Computed values

According to BEEF-vdW, trigonal Mo3Pt2NiSi3 (space group P3m1) has a formation energy from the elements of 0.1 eV/atom.

At the SCAN level, TiCoPtAl (space group F-43m) shows a formation energy from the elements of -1.1 eV/atom.

At the PBEsol level, orthorhombic BaAg2MnTe4 (space group I222) shows a formation energy from the elements of -0.4 eV/atom.

At the r2SCAN level, Pb4SSe3 (space group Cmmm) shows a formation energy from the elements of -0.7 eV/atom.

At the PBEsol level, Sr2Pd3ZnGa4 (space group P-4m2) shows a formation energy from the elements of -0.6 eV/atom.

At the MACE-MPA-0 (machine-learned potential) level, tetragonal Zr4CrC2N3 (space group I4mm) (remark: not the ground state) shows a formation energy from the elements of -1.1 eV/atom.

At the rev-vdW-DF2 level, orthorhombic B3N2Sb (space group Fmm2) shows a formation energy from the elements of -0.1 eV/atom.

According to SCAN+rVV10, hexagonal CaLiP (space group P63/mmc) has a formation energy from the elements of -1.2 eV/atom.

According to HSE06, monoclinic RbMoO3Cl (space group P21/m) (remark: doubtful: it includes the strain energy of another functional's geometry) has a formation energy from the elements of -1.8 eV/atom.

According to optB88-vdW, tetragonal PtNi3 (space group I4/mmm) (remark: doubtful: it includes the strain energy of another functional's geometry) has a formation energy from the elements of -0.1 eV/atom.

According to PBEsol, hexagonal LiAgGe2 (space group P-6m2) has a formation energy from the elements of 0.6 eV/atom.

According to r2SCAN, hexagonal Sr2Zn3Al (space group P-6m2) has a formation energy from the elements of -0.3 eV/atom.